## P42/nmc HfO2 with Se replacing 3.12% of the anions, stress-free, Hf32O62Se2 cell
r²SCAN+rVV10 results
remark: not checked against measurements; the tetragonal cell is distorted, and is tetragonal only on average
direction-averaged optical permittivity: 4.93

## polar orthorhombic (Pca21) ZrO2 with Y on 6.25% of the cation sites and W on 3.12% of the cation sites, stress-free, one quasi-random Zr29Y2WO64 cell
DFT (PBEsol) results
remark: not checked against measurements
direction-averaged optical permittivity: 5.53

## polar orthorhombic (Pca21) Hf0.5Zr0.5O2 with Ta on 12.5% of the cation sites and N on 6.25% of the anion sites, stress-free, one quasi-random Hf14Zr14Ta4O60N4 cell
hybrid DFT (HSE06) results
remark: not checked against measurements
direction-averaged optical permittivity: 4.85